Relaxed structures from a DFT study of C on Ga's site at the As core of the Frank partial of vacancy type in GaAs (F-43m)

They can include metastable forms and reference structures, such as a clean host or a free molecule. Learned potentials proposed many of the starting structures, and made any amorphous part.

The defect in the dipole's cell (As308CGa307, net moment 1 μB), relaxed in r2SCAN:
616
Lattice="21.3215 -21.2769 -1.8854 20.0624 21.2769 1.9412 0 0 16.0337" pbc="T T T"
Ga 10.261 -3.583 -0.084
As 23.964 -11.87 0.047
Ga 26.287 -11.045 0.04
As 26.289 -8.585 0.034
As 19.375 -8.482 0.043
Ga 21.699 -7.744 0.042
Ga 28.543 -7.634 0.018
Ga 14.803 -7.341 0.036
Ga 7.859 -6.611 0.024
As 21.709 -5.297 0.034
As 28.516 -5.222 0.02
As 14.832 -4.898 0.027
Ga 24.012 -4.538 0.032
Ga 17.189 -4.31 0.033
As 7.898 -4.143 0.011
Ga 30.556 -3.89 0.035
Ga 3.334 -2.953 0.013
Ga 37.626 -2.847 0.05
As 24.107 -2.102 0.022
As 17.252 -1.891 0.044
Ga 29.55 -1.702 0.022
Ga 19.571 -1.155 0.036
Ga 26.374 -1.223 0.012
As 3.47 -0.474 0.022
As 37.696 -0.349 0.037
As 19.086 -18.331 0.078
Ga 21.471 -17.57 0.081
As 21.574 -15.106 0.062
Ga 23.937 -14.335 0.055
Ga 16.939 -14.082 0.063
As 16.994 -11.613 0.052
Ga 19.342 -10.933 0.052
Ga 12.428 -10.375 0.058
As 12.44 -7.916 0.063
As 33.069 -7.485 0.055
Ga 35.265 -6.271 0.062
As 35.272 -3.74 0.051
As 12.861 1.676 0.794
As 11.618 4.599 1.34
Ga 7.334 3.553 1.887
Ga 14.004 5.274 1.92
As 7.358 6.137 1.943
As 9.576 9.901 1.939
As 21.027 17.57 1.947
Ga 27.466 -14.303 2.042
As 27.474 -11.797 2.049
Ga 29.696 -10.654 2.037
As 22.84 -8.579 2.044
As 15.916 -8.231 2.046
As 29.765 -8.185 2.038
Ga 25.153 -7.767 2.041
Ga 18.268 -7.602 2.046
As 8.959 -7.534 2.034
Ga 11.307 -6.921 2.035
As 25.153 -5.315 2.034
As 18.293 -5.164 2.041
As 11.314 -4.429 2.024
Ga 20.611 -4.44 2.039
Ga 27.417 -4.397 2.025
As 31.886 -4.282 2.043
Ga 13.71 -4.012 2.023
As 4.49 -3.822 2.016
Ga 6.874 -3.14 2.027
Ga 34.047 -2.935 2.046
As 20.694 -2.003 2.033
As 27.735 -1.963 2.022
As 13.673 -1.584 2.005
Ga 23.005 -1.24 2.031
Ga 16.089 -1.042 2.021
As 7.131 -0.638 2.026
As 34.058 -0.301 2.031
Ga 4.775 0.326 2.005
Ga 38.935 0.464 2.039
Ga 31.871 1.001 2.017
As 23.004 1.188 2.024
Ga 25.312 1.96 2.019
Ga 18.575 2.122 2.035
As 4.917 2.818 1.983
As 32.151 3.487 2.007
Ga 34.534 4.045 2.01
As 25.312 4.369 2.01
As 18.57 4.548 2.023
Ga 27.654 4.944 2.005
Ga 20.855 5.324 2.013
As 34.646 6.535 1.997
Ga 9.541 7.399 1.985
As 27.729 7.378 1.992
As 14.097 7.666 1.986
As 20.86 7.761 1.986
Ga 30.106 7.886 1.993
Ga 23.173 8.498 1.987
Ga 16.343 8.595 1.983
As 30.124 10.345 1.983
As 23.192 10.94 1.974
As 16.306 11.033 1.963
Ga 11.682 11.293 1.964
Ga 25.531 11.624 1.976
Ga 18.611 11.876 1.966
As 25.559 14.07 1.962
As 18.628 14.33 1.953
Ga 20.967 15.113 1.958
As 22.656 -18.396 2.09
Ga 17.924 -17.476 2.081
As 25.113 -15.14 2.065
As 18.055 -14.995 2.067
Ga 20.418 -14.265 2.067
As 20.475 -11.8 2.056
As 13.544 -11.311 2.052
Ga 22.814 -11.039 2.053
Ga 15.894 -10.687 2.054
Ga 31.888 -6.795 2.052
As 16.31 1.342 2.061
As 12.609 1.833 3.296
Ga 14.994 2.164 3.922
As 17.487 17.599 3.943
Ga 19.854 18.405 3.946
As 19.949 20.883 3.934
Ga 12.436 -10.361 4.039
As 26.285 -8.583 4.05
As 19.379 -8.483 4.05
As 12.444 -7.901 4.015
Ga 28.523 -7.601 4.041
Ga 14.803 -7.319 4.046
Ga 7.861 -6.605 4.041
As 21.715 -5.3 4.042
As 28.505 -5.199 4.038
As 14.824 -4.87 4.038
Ga 24.021 -4.543 4.043
Ga 17.185 -4.294 4.039
As 7.903 -4.13 4.041
Ga 30.555 -3.886 4.046
As 35.27 -3.734 4.049
Ga 3.337 -2.942 4.012
As 24.113 -2.108 4.038
As 17.238 -1.875 4.018
Ga 29.55 -1.7 4.008
Ga 26.382 -1.234 4.039
Ga 19.56 -1.148 4.021
As 3.474 -0.46 3.987
Ga 12.657 -0.543 4.025
As 37.696 -0.346 4.042
Ga 1.138 0.409 3.982
As 30.535 0.502 4.026
Ga 35.35 0.524 4.026
As 26.41 1.149 4.033
Ga 21.883 2.032 4.031
As 8.522 2.805 3.965
As 35.606 3.059 4.019
Ga 3.726 3.661 3.975
As 28.74 4.129 4.028
As 21.932 4.467 4.023
Ga 31.125 4.495 4.024
As 15.105 4.555 3.974
Ga 24.237 5.207 4.031
Ga 17.389 5.372 3.989
As 10.77 6.705 3.961
As 31.211 6.955 4.003
Ga 33.574 7.502 4.004
As 24.282 7.638 3.991
As 17.453 7.799 3.992
Ga 12.821 8.164 3.983
Ga 26.62 8.297 3.976
Ga 19.749 8.601 3.993
As 12.873 10.637 3.965
As 26.647 10.732 3.974
As 19.751 11.047 3.974
Ga 29.02 11.28 3.984
Ga 15.101 11.746 3.967
Ga 22.077 11.811 3.975
As 15.133 14.234 3.952
As 22.115 14.266 3.963
Ga 24.467 14.985 3.968
Ga 17.45 15.127 3.955
As 19.09 -18.331 4.09
Ga 21.476 -17.571 4.094
As 21.574 -15.108 4.076
Ga 23.933 -14.335 4.073
Ga 16.94 -14.086 4.068
As 23.96 -11.87 4.063
As 16.997 -11.617 4.056
Ga 26.278 -11.043 4.056
Ga 19.346 -10.934 4.06
Ga 21.706 -7.747 4.05
As 33.068 -7.468 4.059
Ga 35.264 -6.263 4.063
Ga 10.266 -3.576 4.126
Ga 37.625 -2.844 4.057
Ga 8.282 0.233 4.098
As 19.584 1.282 4.067
Ga 10.778 4.067 4.059
As 10.349 -1.141 4.755
Ga 28.62 1.838 4.785
Ga 9.522 7.456 5.902
As 9.556 9.953 5.926
Ga 29.689 -10.634 6.04
As 15.916 -8.247 6.039
As 29.762 -8.17 6.049
Ga 18.264 -7.605 6.05
As 8.973 -7.546 6.04
Ga 11.354 -7.049 6.044
As 18.286 -5.169 6.041
As 11.399 -4.615 6.034
Ga 20.604 -4.446 6.042
Ga 13.722 -3.928 6.029
As 4.468 -3.822 6.02
Ga 6.834 -3.112 6.026
As 20.662 -2.011 6.035
As 27.756 -1.969 6.046
As 13.821 -1.464 6.018
Ga 22.979 -1.252 6.036
Ga 16.184 -0.99 6.03
As 6.928 -0.569 6.022
As 34.12 -0.331 6.039
Ga 4.653 0.369 6.005
Ga 38.943 0.464 6.048
Ga 31.933 0.879 6.028
As 22.958 1.175 6.031
As 16.033 1.413 6.042
Ga 25.237 1.918 6.026
Ga 18.376 2.138 6.029
As 4.931 2.85 5.984
As 32.15 3.423 6.016
Ga 7.349 3.672 5.988
Ga 34.52 4.036 6.021
As 25.355 4.349 6.013
As 18.484 4.561 6.016
Ga 13.884 5.072 6.025
Ga 27.681 5.076 6.01
Ga 20.796 5.309 6.011
As 7.329 6.211 5.952
As 34.646 6.528 6.011
As 14.008 7.514 5.985
As 27.717 7.475 5.998
As 20.866 7.75 5.992
Ga 30.111 7.906 6
Ga 16.254 8.523 5.987
Ga 23.178 8.497 5.993
As 30.134 10.361 5.99
As 23.193 10.939 5.98
As 16.279 10.983 5.971
Ga 11.675 11.314 5.951
Ga 25.537 11.609 5.984
Ga 18.587 11.852 5.973
As 25.565 14.063 5.974
As 18.619 14.313 5.961
Ga 20.961 15.107 5.963
As 21.029 17.569 5.951
As 22.672 -18.394 6.102
Ga 17.92 -17.474 6.089
As 25.116 -15.137 6.088
As 18.054 -14.993 6.077
Ga 20.418 -14.263 6.079
Ga 27.465 -14.293 6.084
As 20.476 -11.799 6.067
As 27.473 -11.79 6.07
As 13.534 -11.29 6.056
Ga 22.815 -11.037 6.069
Ga 15.892 -10.698 6.055
As 22.843 -8.578 6.058
Ga 25.157 -7.768 6.06
Ga 31.887 -6.784 6.059
As 25.158 -5.316 6.051
Ga 27.424 -4.403 6.057
As 31.884 -4.27 6.055
Ga 34.062 -2.948 6.054
As 12.013 3.5 6.122
As 10.364 -1.142 7.29
Ga 28.623 1.838 7.258
Ga 10.265 -3.576 7.937
Ga 8.311 0.25 7.925
As 10.703 6.854 7.91
As 17.492 17.606 7.949
As 19.974 20.89 7.942
Ga 14.805 -7.345 8.033
Ga 7.861 -6.609 8.034
As 21.71 -5.299 8.048
As 14.829 -4.905 8.01
Ga 17.182 -4.299 8.04
As 7.904 -4.136 8.012
Ga 3.344 -2.938 8.025
As 24.109 -2.106 8.038
As 17.235 -1.879 8.045
Ga 29.551 -1.703 8.049
Ga 19.555 -1.152 8.044
Ga 26.377 -1.229 8.031
Ga 12.691 -0.573 8.032
As 3.484 -0.455 8.031
Ga 1.145 0.411 8.016
As 30.533 0.501 8.027
As 26.414 1.153 8.018
As 19.562 1.279 8.003
Ga 21.866 2.03 8.025
As 8.575 2.846 8.006
As 35.605 3.056 8.026
Ga 3.75 3.664 7.994
As 28.742 4.135 7.995
As 21.924 4.464 8.005
Ga 31.127 4.496 8.003
Ga 24.231 5.204 7.991
Ga 17.377 5.359 8.04
As 31.212 6.956 8.003
Ga 33.57 7.517 8.007
As 24.279 7.635 8
As 17.452 7.789 7.983
Ga 12.815 8.198 7.965
Ga 26.617 8.291 8.019
Ga 19.747 8.596 7.986
As 12.871 10.661 7.954
As 26.643 10.726 7.997
As 19.75 11.043 7.977
Ga 29.013 11.273 7.993
Ga 15.103 11.758 7.966
Ga 22.075 11.809 7.981
As 15.134 14.245 7.956
As 22.111 14.264 7.969
Ga 24.461 14.984 7.97
Ga 17.453 15.134 7.961
Ga 19.864 18.413 7.953
As 19.086 -18.33 8.094
Ga 21.472 -17.568 8.097
As 21.575 -15.105 8.088
Ga 23.937 -14.331 8.093
Ga 16.939 -14.08 8.078
As 23.966 -11.868 8.079
As 16.994 -11.611 8.065
Ga 26.289 -11.043 8.083
Ga 19.343 -10.932 8.068
Ga 12.428 -10.374 8.071
As 26.292 -8.585 8.071
As 19.375 -8.481 8.056
As 12.44 -7.915 8.073
Ga 21.701 -7.745 8.058
Ga 28.548 -7.637 8.082
As 33.065 -7.464 8.066
Ga 35.265 -6.262 8.074
As 28.52 -5.224 8.068
Ga 24.015 -4.541 8.05
Ga 30.558 -3.89 8.068
As 35.271 -3.734 8.066
Ga 37.626 -2.844 8.065
As 37.695 -0.347 8.053
Ga 35.348 0.522 8.052
Ga 10.773 4.311 8.105
As 15.098 4.523 8.072
Ga 14.964 2.124 8.17
As 12.597 1.755 8.81
Ga 9.48 7.536 9.872
As 9.54 9.999 9.946
Ga 11.681 11.323 9.949
As 8.954 -7.545 10.044
Ga 11.301 -6.936 10.048
As 18.289 -5.166 10.045
As 11.312 -4.45 10.04
Ga 20.607 -4.441 10.049
Ga 13.721 -4.091 10.029
As 4.493 -3.822 10.027
Ga 6.88 -3.149 10.02
As 20.688 -2.004 10.038
As 13.702 -1.695 10.011
Ga 22.999 -1.241 10.041
Ga 16.082 -1.059 10.045
As 7.151 -0.639 9.995
As 34.058 -0.303 10.049
Ga 4.791 0.329 10.013
Ga 31.872 1.001 10.036
As 23.004 1.187 10.024
Ga 25.312 1.961 10.027
Ga 18.53 2.11 10.034
As 4.955 2.827 10.01
As 32.151 3.487 10.024
Ga 7.369 3.613 10.011
Ga 34.533 4.046 10.027
As 25.313 4.369 10.013
As 18.552 4.537 10.012
Ga 27.655 4.942 10.016
Ga 20.841 5.317 10.011
As 7.352 6.182 9.98
As 34.646 6.536 10.014
As 27.73 7.377 10.007
As 14.092 7.659 9.959
As 20.857 7.756 9.998
Ga 30.107 7.884 10.008
Ga 23.17 8.496 10.001
Ga 16.338 8.591 9.981
As 30.125 10.342 9.997
As 23.191 10.939 9.988
As 16.305 11.032 9.973
Ga 25.53 11.624 9.99
Ga 18.611 11.876 9.978
As 25.561 14.073 9.976
As 18.632 14.331 9.967
Ga 20.972 15.117 9.971
As 21.035 17.576 9.961
As 22.654 -18.399 10.1
Ga 17.921 -17.476 10.097
As 25.127 -15.149 10.098
As 18.051 -14.994 10.085
Ga 20.414 -14.264 10.088
Ga 27.489 -14.318 10.104
As 20.471 -11.799 10.075
As 27.485 -11.815 10.094
As 13.542 -11.312 10.065
Ga 22.809 -11.036 10.078
Ga 15.892 -10.687 10.066
Ga 29.733 -10.727 10.127
As 22.836 -8.577 10.066
As 15.913 -8.233 10.053
As 29.784 -8.237 10.099
Ga 25.149 -7.763 10.068
Ga 18.264 -7.603 10.057
Ga 31.892 -6.812 10.083
As 25.151 -5.312 10.058
Ga 27.415 -4.395 10.061
As 31.891 -4.294 10.07
Ga 34.048 -2.939 10.066
As 27.732 -1.962 10.051
Ga 38.933 0.465 10.053
As 16.26 1.33 10.05
Ga 13.989 5.265 10.108
As 11.573 4.734 10.573
As 12.728 1.54 11.31
As 10.873 6.839 11.752
Ga 12.905 8.276 11.949
As 19.948 20.885 11.944
As 12.441 -7.912 12.031
Ga 7.854 -6.623 12.05
As 7.89 -4.155 12.045
Ga 3.335 -2.954 12.022
As 17.25 -1.898 12.028
Ga 29.55 -1.704 12.03
Ga 19.567 -1.159 12.035
As 3.465 -0.474 11.981
Ga 1.135 0.405 11.99
As 30.534 0.5 12.044
Ga 35.348 0.522 12.043
As 26.405 1.155 12.046
As 19.597 1.271 12.047
Ga 21.892 2.03 12.029
Ga 15.037 2.141 11.976
As 35.604 3.058 12.036
Ga 3.725 3.65 11.997
As 28.737 4.128 12.043
As 15.209 4.528 12.043
As 21.944 4.464 12.014
Ga 31.123 4.494 12.04
Ga 24.245 5.206 12.033
Ga 17.471 5.366 12.019
As 31.21 6.954 12.019
Ga 33.572 7.502 12.019
As 24.281 7.636 12.005
As 17.456 7.796 11.998
Ga 26.618 8.294 11.99
Ga 19.751 8.602 12.005
As 12.888 10.707 11.961
As 26.644 10.728 11.988
As 19.753 11.049 11.987
Ga 29.016 11.272 11.996
Ga 15.127 11.775 11.977
Ga 22.079 11.812 11.99
As 15.142 14.252 11.965
As 22.116 14.267 11.977
Ga 24.469 14.984 11.983
Ga 17.459 15.136 11.969
As 17.491 17.605 11.957
Ga 19.858 18.409 11.959
As 19.086 -18.333 12.103
Ga 21.471 -17.575 12.107
As 21.573 -15.11 12.093
Ga 23.935 -14.34 12.097
Ga 16.935 -14.084 12.085
As 23.959 -11.874 12.082
As 16.99 -11.614 12.074
Ga 26.278 -11.045 12.083
Ga 19.339 -10.933 12.076
Ga 12.433 -10.368 12.055
As 26.284 -8.585 12.072
As 19.371 -8.481 12.065
Ga 21.696 -7.743 12.066
Ga 28.531 -7.62 12.079
As 33.075 -7.498 12.081
Ga 14.806 -7.346 12.068
Ga 35.268 -6.271 12.082
As 21.706 -5.297 12.057
As 28.511 -5.213 12.066
As 14.833 -4.908 12.059
Ga 24.01 -4.537 12.058
Ga 17.188 -4.314 12.052
Ga 30.557 -3.891 12.07
As 35.273 -3.74 12.067
Ga 10.256 -3.622 12.149
Ga 37.627 -2.845 12.073
As 24.104 -2.103 12.052
Ga 26.372 -1.226 12.053
Ga 12.682 -0.759 12.052
As 37.696 -0.347 12.057
Ga 8.212 0.102 12.126
As 8.495 2.6 12.059
Ga 10.952 3.056 12.258
As 10.331 -1.202 12.778
Ga 28.618 1.836 12.8
Ga 9.646 7.068 13.946
Ga 29.748 -10.754 14.046
As 4.441 -3.853 14.037
Ga 6.805 -3.184 14.044
As 6.862 -0.681 14.033
Ga 4.618 0.324 14.013
Ga 31.932 0.879 14.044
As 22.956 1.179 14.041
As 16.137 1.364 14.033
Ga 25.235 1.922 14.039
Ga 18.458 2.122 14.033
As 4.897 2.8 13.994
As 32.147 3.424 14.033
Ga 34.518 4.037 14.038
As 25.352 4.352 14.027
As 18.574 4.546 14.024
Ga 14.004 5.137 14.047
Ga 27.678 5.075 14.025
Ga 20.862 5.31 14.022
As 7.36 6.054 13.979
As 34.642 6.528 14.028
As 27.714 7.474 14.014
As 14.02 7.57 13.985
As 20.87 7.752 14.007
Ga 30.108 7.904 14.017
Ga 16.28 8.539 13.997
Ga 23.18 8.498 14.009
As 9.662 9.709 13.963
As 30.13 10.358 14.006
As 23.192 10.938 13.996
As 16.289 10.997 13.985
Ga 11.684 11.269 13.977
Ga 25.535 11.602 13.999
Ga 18.597 11.858 13.989
As 25.557 14.053 13.99
As 18.622 14.318 13.976
Ga 20.963 15.106 13.978
As 21.026 17.566 13.964
As 22.655 -18.401 14.115
Ga 17.921 -17.475 14.105
As 25.135 -15.155 14.093
As 18.05 -14.993 14.092
Ga 20.412 -14.264 14.093
Ga 27.502 -14.321 14.093
As 20.47 -11.799 14.082
As 27.489 -11.819 14.072
As 13.531 -11.291 14.075
Ga 22.807 -11.035 14.081
Ga 15.89 -10.699 14.079
As 22.834 -8.575 14.071
As 29.791 -8.256 14.052
As 15.913 -8.249 14.071
Ga 25.146 -7.761 14.07
Ga 18.262 -7.609 14.07
As 8.967 -7.55 14.058
Ga 11.351 -7.067 14.064
Ga 31.891 -6.816 14.078
As 25.15 -5.309 14.062
As 18.286 -5.174 14.062
As 11.401 -4.639 14.059
Ga 20.602 -4.447 14.062
Ga 27.413 -4.389 14.062
As 31.892 -4.294 14.07
Ga 13.736 -3.984 14.06
Ga 34.063 -2.957 14.072
As 20.664 -2.012 14.054
As 27.748 -1.957 14.054
As 13.851 -1.533 14.055
Ga 22.979 -1.249 14.053
Ga 16.217 -1.035 14.051
As 34.119 -0.335 14.057
Ga 38.942 0.461 14.063
Ga 7.331 3.487 14.106
As 12.399 3.281 14.243
As 10.269 -1.152 15.305
Ga 28.618 1.84 15.274
Ga 8.118 0.26 15.943
Ga 12.591 -0.662 15.981
Ga 1.138 0.403 16.035
As 30.531 0.503 16.043
As 26.407 1.159 16.036
As 19.591 1.276 16.035
Ga 21.889 2.031 16.049
As 8.614 2.673 16.013
As 35.605 3.056 16.042
Ga 3.729 3.641 16.003
As 28.737 4.136 16.014
As 21.941 4.465 16.038
Ga 31.124 4.496 16.021
As 15.266 4.561 16.034
Ga 24.243 5.204 16.018
Ga 17.516 5.386 16.039
As 31.209 6.957 16.02
Ga 33.568 7.516 16.025
As 24.279 7.635 16.019
As 17.464 7.809 16.005
Ga 12.897 8.239 16.016
Ga 26.617 8.291 16.036
Ga 19.757 8.607 16.005
As 12.885 10.681 15.989
As 26.64 10.724 16.015
As 19.752 11.049 15.996
Ga 29.01 11.271 16.01
Ga 15.121 11.768 15.987
Ga 22.076 11.805 15.999
As 15.14 14.249 15.976
As 22.101 14.255 15.987
Ga 24.447 14.963 15.988
Ga 17.458 15.136 15.979
As 17.493 17.607 15.966
Ga 19.864 18.41 15.969
As 19.974 20.887 15.955
Ga 35.349 0.521 16.067
Ga 15.199 2.173 16.13
C 11.927 3.203 16.097
As 10.92 6.694 16.101
